First-principles data

1. Pr₂(C₂O₄)(HPO₃)₂·4H₂O (space group P1̄, triclinic): DFT (r2SCAN) (remark: The zero-point shift is larger than 1.5 eV, far beyond any that we have tested, so it's doubtful; By 300 K the gap moves by over half of itself, which is too much for a theory of second order) temperature coefficient of the conduction band edge at room temperature (fixed lattice) -0.96 meV/K, zero-point renormalization of the conduction band minimum at fixed lattice parameters -983 meV, conduction band edge shift at room temperature (fixed lattice) -1191 meV
2. wurtzite-stannite Cu₂HgGeS₄: DFT (r2SCAN) temperature coefficient of the conduction band edge at room temperature (fixed lattice) -0.04 meV/K, zero-point renormalization of the conduction band minimum at fixed lattice parameters -25 meV, conduction band edge shift at room temperature (fixed lattice) -28 meV